1. dried a-SiO2 with strained, exposed Si sites and 1.4 free OH/nm², reaction PH2(tBu) → PH(tBu)* + H* (opening one of the surface's Si-O bonds; PH2(tBu) = (tert-butyl)phosphine), 1.45 nm² cell, gas at 10 Pa: transition-state theory on HSE06-D3(BJ)//r2SCAN+rVV10 (remark: r2SCAN+rVV10 missed its lab check on sticking probabilities; one patch of a glass that a learned potential made; the product can fall back, so it assumes a further step that takes 1 s; the slab has a lower form; with estimated vibrations) log10 of the site-normalised net rate (s⁻¹) at 150 °C, parallel reactions not considered -4.6, log10 of the site-normalised net rate (s⁻¹) at 250 °C, parallel reactions not considered -4.9, log10 of the site-normalised net rate (s⁻¹) at 350 °C, parallel reactions not considered -6.2, log10 of the site-normalised net rate (s⁻¹) at 450 °C, parallel reactions not considered -7.1
2. amorphous HfO2 with 6.7 OH per nm², reaction O-H* + Hf(OtBu)4 → O-Hf(OtBu)3* + tBuOH (Hf(OtBu)4 = tetrakis(tert-butoxo)hafnium) at a full inhibitor layer of butylphosphonic acid (bound by BuPO3H2 + OH* → PC4H10O3* + H2O; 3.3 per nm²), 1.19 nm² cell, gas at 10 Pa: transition-state theory on HSE06-D3(BJ)//r2SCAN+rVV10 (remark: not checked against measurements; crowded by its periodic images; from a constrained structure, not a true saddle; one patch of a glass that a learned potential made; other bonds change too; the final products' energy is unknown; with estimated vibrations) log10 of the site-normalised net rate (s⁻¹) at 150 °C, parallel reactions not considered -83.9, log10 of the site-normalised net rate (s⁻¹) at 250 °C, parallel reactions not considered -69.4, log10 of the site-normalised net rate (s⁻¹) at 350 °C, parallel reactions not considered -59.6
3. bare Ru(0001) slab, reaction TaCl5 → TaCl4* + Cl* at a full inhibitor layer of aniline (bound by aniline → C6H6N* + ½ H2; 1.9 per nm²), 1.57 nm² cell, gas at 10 Pa: transition-state theory on rev-vdW-DF2//r2SCAN+rVV10 (remark: not checked against measurements; a higher saddle may lie on the way; the inhibitors move aside, over an unknown barrier; the product can fall back, so it assumes a further step that takes 1 s; with estimated vibrations) log10 of the site-normalised net rate (s⁻¹) at 250 °C, parallel reactions not considered 2.4, log10 of the site-normalised net rate (s⁻¹) at 400 °C, parallel reactions not considered 2.0, log10 of the site-normalised net rate (s⁻¹) at 550 °C, parallel reactions not considered 0.7
4. bare TiN(100) slab, reaction MoCl5 → MoCl4* + Cl* at a full inhibitor layer of methanethiol (bound by MeSH → CH3S* + ½ H2; 6.2 per nm²), less one molecule per cell,, 1.78 nm² cell, gas at 10 Pa: transition-state theory on rev-vdW-DF2//r2SCAN+rVV10 (remark: not checked against measurements; from a constrained structure, not a true saddle; its electronic state is in doubt; other bonds change too; the adsorbed precursor is ionized, so this holds only at about one per cell; the product can fall back, so it assumes a further step that takes 1 s; the rate leaves out the wait in a deeper state, so may be far too fast; the top may be a constrained point on the way into the layer; with estimated vibrations) log10 of the site-normalised net rate (s⁻¹) at 250 °C, parallel reactions not considered 1.3, log10 of the site-normalised net rate (s⁻¹) at 400 °C, parallel reactions not considered -2.3, log10 of the site-normalised net rate (s⁻¹) at 550 °C, parallel reactions not considered -4.6
5. amorphous Al2O3 with 7.2 OH per nm², reaction [C2F3O2]* + MoO2Cl2 → Cl* + [C2F3O2]MoO2Cl* at a full inhibitor layer of CF3COOH (bound by CF3COOH + OH* → C2O2F3* + H2O; 3.6 per nm²), less one molecule per cell,, 1.11 nm² cell, gas at 10 Pa: transition-state theory on rev-vdW-DF2//r2SCAN+rVV10 (remark: not checked against measurements; in the adsorbed product the ligand only bridges to the surface; one patch of a glass that a learned potential made; the product can fall back, so it assumes a further step that takes 1 s; the slab has a lower form; with estimated vibrations) log10 of the site-normalised net rate (s⁻¹) at 250 °C, parallel reactions not considered -18.5, log10 of the site-normalised net rate (s⁻¹) at 400 °C, parallel reactions not considered -17.6, log10 of the site-normalised net rate (s⁻¹) at 550 °C, parallel reactions not considered -17.0
6. a-Si3N4 slab terminated by NH2 (4.3 nm⁻²) and NH (4.3 nm⁻²), reaction N-H* + MoO2Cl2 → N-MoO2Cl* + HCl at a full inhibitor layer of butyltrihydroxysilane (bound by Si(nBu)(OH)3 + NH2* → SiC4H11O3* + NH3; 3.4 per nm²), 1.16 nm² cell, gas at 10 Pa: transition-state theory on optB88-vdW//r2SCAN+rVV10 (remark: not checked against measurements; an unconfirmed saddle; its edge-sharing tetrahedra may be unusually reactive; one patch of a glass that a learned potential made; other bonds change too; the separated products may be too high; the slab has a lower form; with estimated vibrations) log10 of the site-normalised net rate (s⁻¹) at 250 °C, parallel reactions not considered -16.8, log10 of the site-normalised net rate (s⁻¹) at 400 °C, parallel reactions not considered -13.3, log10 of the site-normalised net rate (s⁻¹) at 550 °C, parallel reactions not considered -11.0
7. bare W(110), reaction MoCl5 → MoCl4* + Cl* at a full inhibitor layer of 2,2,6,6-tetramethyl-3,5-heptanedione (enol) (bound by Hthd → C11H19O2* + ½ H2; 1.3 per nm²), 1.48 nm² cell, gas at 10 Pa: transition-state theory on r2SCAN+rVV10 (remark: not checked against measurements; from a constrained structure, not a true saddle; other bonds change too; with estimated vibrations) log10 of the site-normalised net rate (s⁻¹) at 250 °C, parallel reactions not considered 4.1, log10 of the site-normalised net rate (s⁻¹) at 400 °C, parallel reactions not considered 4.1, log10 of the site-normalised net rate (s⁻¹) at 550 °C, parallel reactions not considered 4.0
8. hydroxylated m-ZrO2(-111) with 4.5 × 10¹⁴ bridging OH/cm², reaction O-[C3H9Si]* + Zr(NMe2)4 → O-Zr(NMe2)3* + [C3H9Si]NMe2 (Zr(NMe2)4 = tetrakis(dimethylamido)zirconium) at a full inhibitor layer of (dimethylamino)trimethylsilane (bound by SiMe3(NMe2) + H* → SiC3H9* + C2H7N; 3.0 per nm²), 1.33 nm² cell, gas at 10 Pa: transition-state theory on HSE06-D3(BJ)//r2SCAN+rVV10 (remark: not checked against measurements; a higher saddle may lie on the way; from a constrained structure, not a true saddle; with estimated vibrations) log10 of the site-normalised net rate (s⁻¹) at 150 °C, parallel reactions not considered -42.6, log10 of the site-normalised net rate (s⁻¹) at 250 °C, parallel reactions not considered -36.0, log10 of the site-normalised net rate (s⁻¹) at 350 °C, parallel reactions not considered -31.6
9. bare Cu(110), reaction [C4H9S]* + Hf(NMe2)4 → NMe2* + [C4H9S]Hf(NMe2)3 (Hf(NMe2)4 = tetrakis(dimethylamido)hafnium) at a full inhibitor layer of butanethiol (bound by BuSH → C4H9S* + ½ H2; 5.6 per nm²), 1.08 nm² cell, gas at 10 Pa: transition-state theory on r2SCAN+rVV10 (remark: not checked against measurements; a structure isn't fully relaxed; a surface atom is drawn up, over an unknown barrier; an inhibitor lifts off the surface, over an unknown barrier; from a constrained structure, not a true saddle; includes a rearrangement of the surface; the final products' energy is unknown; the top may be a constrained point on the way into the layer; with estimated vibrations) log10 of the site-normalised net rate (s⁻¹) at 150 °C, parallel reactions not considered -31.4, log10 of the site-normalised net rate (s⁻¹) at 250 °C, parallel reactions not considered -26.4, log10 of the site-normalised net rate (s⁻¹) at 350 °C, parallel reactions not considered -23.0
10. bare Mo(110) slab, reaction [C4H9S]* + InMe3 → Me* + [C4H9S]InMe2* (InMe3 = trimethylindium) at a full inhibitor layer of butanethiol (bound by BuSH → C4H9S* + ½ H2; 5.9 per nm²), less one molecule per cell,, 1.54 nm² cell, gas at 10 Pa: transition-state theory on optB88-vdW//r2SCAN+rVV10 (remark: not checked against measurements; from a constrained structure, not a true saddle; other bonds change too; the product can fall back, so it assumes a further step that takes 1 s; the separated products may be too high; with estimated vibrations) log10 of the site-normalised net rate (s⁻¹) at 150 °C, parallel reactions not considered -6.3, log10 of the site-normalised net rate (s⁻¹) at 250 °C, parallel reactions not considered -7.9, log10 of the site-normalised net rate (s⁻¹) at 350 °C, parallel reactions not considered -9.0